Simulation summary

AM05 run on Ag2SrZn3 in P6/mmm finished: formation energy per atom = -0.19 eV atom⁻¹